{"compound": "Re on Mo's site beside a vacancy of Se in free-standing monolayer 2H-MoSe2", "method": "rev-vdW-DF2", "favoured charge state q for EF in the middle of the gap [e]": 0.00}
{"compound": "Co_Mo with an adjacent S vacancy in freestanding single-layer 2H-MoS₂", "method": "dielectric-dependent range-separated hybrid r2SCAN", "remark": "a charge is only barely stable", "favoured charge state q for EF in the middle of the gap [e]": 0.00, "stable charge state, max. [e]": 1, "lowest accessible stable charge state q [e]": -2}